Formula; Space group; System; Functional; Remark; Result
GaSb (gallium(III) antimonide); F-43m, No. 216; Sb_Ga at the (111) CTB, rotation twin, q = 0; PBEsol on r2SCAN geometries; not checked against measurements; "segregation energy at the site closest to the fault plane (negative = bound) -0.075 eV; segregation energy at the lowest-energy site near the fault (negative = bound) -0.147 eV"
Rh; Fm-3m; Ir on Rh's site at the coherent twin boundary on (111); RPBE on r2SCAN geometries; not checked against measurements; "segregation energy at the site closest to the fault plane (negative = bound) 0.009 eV; segregation energy at the lowest-energy site near the fault (negative = bound) -0.005 eV"
W (wolfram); Im-3m, No. 229; Ta replacing W at the peak of the γ-surface path for a 1/2[1-11] displacement on (110); RPBE on r2SCAN geometries; not checked against measurements; segregation energy at the site closest to the fault plane (negative = bound) -0.007 eV
Au (gold); Fm-3m, No. 225; Y replacing Au at the peak of the γ-surface path for a 1/6[11-2] displacement on (111); RPBE on r2SCAN geometries; not checked against measurements; segregation energy at the site closest to the fault plane (negative = bound) -0.072 eV
Ru (elemental ruthenium); P6_3/mmc, No. 194; Ge_Ru at the (0001) I1 stacking fault; r2SCAN; "not checked against measurements; the reference site may not be converged"; segregation energy at the site closest to the fault plane (negative = bound) -0.323 eV
SiC (carborundum); P6_3mc, No. 186; substitutional As on the Si site at the (4,1) stacking fault on the (0001) plane, 4H polytype, Zhdanov notation read towards the Si face, charge state +1; r2SCAN (VASP); "not checked against measurements; uncertain by about 0.005 eV from the potential step across the fault"; "energy change on moving the guest from a bulk cubic site on its lower-energy side of the polar fault to the site nearest the fault plane (negative if bound) 0.089 eV; energy change on moving the guest from a bulk cubic site on its lower-energy side of the polar fault to the lowest-energy site near the fault (negative if bound) -0.004 eV"
Cu; Fm-3m; Ir on Cu's site at the intrinsic stacking fault on (111); PBEsol on r2SCAN geometries; not checked against measurements; "segregation energy at the site closest to the fault plane (negative = bound) 0.021 eV; segregation energy at the lowest-energy site near the fault (negative = bound) -0.013 eV"
Al3Sc (scandium trialuminide); Pm-3m, No. 221; titanium on the scandium sublattice at an SISF on (111), 1/3[-1-12] translation across the fault plane; PBEsol on r2SCAN geometries; "not checked against measurements; the reference site may not be converged"; "segregation energy at the site closest to the fault plane (negative = bound) 0.037 eV; segregation energy at the lowest-energy site near the fault (negative = bound) -0.011 eV"
Ir (iridium); Fm-3m, No. 225; Si replacing Ir at the peak of the γ-surface path for a 1/6[11-2] displacement on (111); RPBE on r2SCAN geometries; not checked against measurements; segregation energy at the site closest to the fault plane (negative = bound) -0.189 eV
InP (indium monophosphide); F-43m, No. 216; Cu interstitial at the (111) coherent twin boundary, rotation twin, q = +1; PBEsol on rescaled r2SCAN geometries (VASP); "not checked against measurements; uncertain by about 0.005 eV from the potential step across the fault"; minimum segregation energy over sites in the planar fault, for the side of the polar fault on which the defect has the lower energy, negative if bound to the fault 0.001 eV
Mo (molybdenum); Im-3m, No. 229; P replacing Mo at the peak of the γ-surface path for a 1/2[11-1] displacement on (112); PBEsol on r2SCAN geometries; not checked against measurements; segregation energy at the site closest to the fault plane (negative = bound) -1.209 eV
Pt (platinum); Fm-3m, No. 225; Zn replacing Pt at the peak of the γ-surface path for a 1/6[11-2] displacement on (111); RPBE on r2SCAN geometries; not checked against measurements; "segregation energy at the site closest to the fault plane (negative = bound) 0.007 eV; segregation energy at the lowest-energy site near the fault (negative = bound) -0.038 eV"
Cl in place of one Si atom in the top plane of the Co/Si-terminated CoSi(100) surface; -; Cl relaxes off the site; RPBE on rescaled rev-vdW-DF2 geometries; "the same calculation in rev-vdW-DF2 missed its lab check on pure metals; reference state: run without spin, though it may be magnetic"; solute segregation energy (zero at the corresponding site 4.4 Å deep, negative where this site is more stable) -4.61 eV
CdTe; F-43m; P on Te's site at the intrinsic stacking fault on (111), charge -1; HSE06 on r2SCAN geometries; not checked against measurements; "dopant segregation energy at the site closest to the fault plane, taken from the side of the polar fault with the lower dopant energy, negative values meaning segregation is favored 0.025 eV; minimum segregation energy over sites near the planar fault, for the side of the polar fault on which the defect has the lower energy, negative if bound to the fault 0.008 eV"
InAs (indium monoarsenide); F-43m, No. 216; substitutional Se on the As sublattice at an anti-phase boundary on (110), laterally displaced from the ideal structure, net charge +1 e (e > 0); r2SCAN; not checked against measurements; "segregation energy at the site closest to the fault plane (negative = bound) 0.456 eV; segregation energy at the lowest-energy site near the fault (negative = bound) -0.044 eV"
TiSi2 (titanium disilicide); Fddd, No. 70; P substituting for Si at the (001) stacking fault, 1/4[110] shift, indexed in the cell with c > a > b; RPBE on r2SCAN geometries; not checked against measurements; segregation energy at the site closest to the fault plane (negative = bound) -0.053 eV
ZnO (zinc monoxide); P6_3mc, No. 186; substitutional Al solute on the Zn site at the (0001) deformation fault (I2), net charge +1 e; r2SCAN; not checked against measurements; "dopant segregation energy at the site closest to the fault plane, taken from the side of the polar fault with the lower dopant energy, negative values meaning segregation is favored 0.127 eV; minimum segregation energy over sites near the planar fault, for the side of the polar fault on which the defect has the lower energy, negative if bound to the fault 0.003 eV"
Ir substituting for one Ru atom at a depth of 1.3 Å in Al-terminated RuAl(100); -; -; rev-vdW-DF2; "this method missed its lab check on pure metals; reference state: run without spin, though it may be magnetic"; solute segregation energy (zero at the corresponding site 4.3 Å deep, negative where this site is more stable) 0.23 eV
GaP (gallium monophosphide); F-43m, No. 216; substitutional C on the P sublattice at an anti-phase boundary on (110), laterally displaced from the ideal structure, net charge -1 e (e > 0); HSE06 on r2SCAN geometries (VASP); "not checked against measurements; the reference site may not be converged"; "segregation energy at the site closest to the fault plane (negative = bound) -0.065 eV; segregation energy at the lowest-energy site near the fault (negative = bound) -0.082 eV"
AlN (aluminium nitride); P6_3mc, No. 186; Tl_Al at the (0001) I1 stacking fault, net charge 0 e; PBEsol on r2SCAN geometries; not checked against measurements; "segregation energy at the site closest to the fault plane (negative = bound) -0.121 eV; segregation energy at the lowest-energy site near the fault (negative = bound) -0.195 eV"
Si (elemental silicon); Fd-3m, No. 227; Bi_Si at the (111) CTB, net charge +1 e; PBEsol on rescaled r2SCAN geometries (VASP); not checked against measurements; segregation energy at the site closest to the fault plane (negative = bound) -0.067 eV
GaN (gallium mononitride); P6_3mc, No. 186; Ti_Ga at the ESF on the (0001) plane, net charge +1 e; HSE06 on r2SCAN geometries; not checked against measurements; "dopant segregation energy at the site closest to the fault plane, taken from the side of the polar fault with the lower dopant energy, negative values meaning segregation is favored 0.155 eV; minimum segregation energy over sites near the planar fault, for the side of the polar fault on which the defect has the lower energy, negative if bound to the fault 0.034 eV"
NiAl; Pm-3m; Mg on Al's site at the antiphase boundary on (110), with a shift of 1/2[1-11], after sliding sideways from the ideal structure; RPBE on r2SCAN geometries; not checked against measurements; "segregation energy at the site closest to the fault plane (negative = bound) 0.025 eV; segregation energy at the lowest-energy site near the fault (negative = bound) 0.007 eV"
Al in place of one Ti atom 1.1 Å below the Si/Ti-terminated Ti5Si3(0001) surface; -; -; r2SCAN+rVV10 on rescaled rev-vdW-DF2 geometries; "the same calculation in rev-vdW-DF2 missed its lab check on pure metals; the slab may have a lower magnetic state; reference state: not fully relaxed"; solute segregation energy (zero at the corresponding site 3.8 Å deep, negative where this site is more stable) 0.05 eV